Q: What does HSE06 give for W incorporated on the Ge sublattice (WGe) in argutite (germania) (q = +1, 1 unpaired spin)?
A: The on-site IFC of W (softest axis) is 34.0 eV/Å², the middle eigenvalue of the on-site force-constant matrix of W is 35.5 eV/Å² and the on-site force constant of W along the stiffest direction is 56.0 eV/Å².